DFT results

crystal, system, method, remark, ⁶⁷Zn quadrupole coupling constant (C_Q) [MHz]
amorphous Ga-Zn-O with Ga:Zn = 1:2, "Zn atom (bonded to 4 O; 3.25 Å from the defect) at an O vacancy holding one H (charge +1; as H on metal; the missing O was bonded to 4 Zn; nearest metals Zn at 1.7 Å, Zn at 2.0 Å, Zn at 2.2 Å, Zn at 2.7 Å and Zn at 3.2 Å)", HSE06 on r²SCAN geometries, such values missed their lab check; a learned potential made the glass, 25.6